At the DFT-PBEsol level, neutral interstitial lithium in monazite-type CaSeO4 [P21/c, no. 14] (24-atom supercell) shows a total magnetization of the cell of 1 μ_B and a maximum spin magnetic moment on a single atom of 0.297 μ_B.